[PBEsol] monoclinic LiNa₂Cs₂Br₅ (C2/m) (remark: doubtful: the cell and its end members may not have kept one structure): energy of mixing from Cs2Li3Br5 and Cs2Na3Br5 in the C2/m structure = 30.52 meV/atom